Simulation summary

Formula; System; Method; Remark; ¹⁷O quadrupolar coupling constant C_Q [MHz]; Quadrupolar asymmetry parameter ηQ
amorphous InGaZnO4; "O atom (bonded to 1 In and 3 Zn; 2.96 Å from the defect) at an O vacancy holding one H (charge -1; as H on metal; the missing O was bonded to 3 In; nearest metals In at 1.7 Å, In at 1.8 Å, In at 2.2 Å, Zn at 3.1 Å and In at 3.2 Å)"; r²SCAN; "such values missed their lab check; a learned potential made the glass; it may ionize in a larger cell; metals trap two of the electrons, and in HSE06 such forms are almost never as stable as charge +1"; 1.79; 0.61